1. D88 Ti5Si3, Pt substitutional on Ti (Pt(Ti)) (15-fold site), substituted fraction x = 1/20: r2SCAN average DOS within approximately ±0.4 eV of the Fermi level 0.679 states/eV per atom
2. rhombohedral Sn3CuAg2 [R-3c]: PBEsol average DOS within approximately ±0.4 eV of the Fermi level 0.366 states/eV per atom, maximum phonon frequency at Γ (simulation cell) 205.6 cm⁻¹, SnCu–SnAg mixing energy (P63/mmc endmembers as reference) 26.43 meV atom⁻¹
3. trigonal CaZnGe [P31m]: r2SCAN+D3(BJ)+SOC average DOS within approximately ±0.4 eV of the Fermi level 0.118 states/eV per atom
4. VCu5Al2 [Pmmm], neutral V vacancy, 32-atom cell: HSE03 average DOS within approximately ±0.4 eV of the Fermi level 0.238 states/eV per atom, spin polarisation of the electronic states near the Fermi level -3.15 %, total spin magnetic moment of the cell 2.626 μB, largest local magnetic moment (spin contribution) 2.421 μB